Computed values

[r2SCAN+rVV10] Cs2ZnBr4 (space group Pnma): average on-site harmonic force constant for cesium = 23 N/m, average on-site harmonic force constant for zinc = 117 N/m, average on-site harmonic force constant for bromine = 54 N/m
[r2SCAN+U] Mn2Ge3O8 (space group C2/m): average on-site harmonic force constant for manganese = 139 N/m, average on-site harmonic force constant for germanium = 446 N/m, average on-site harmonic force constant for oxygen = 250 N/m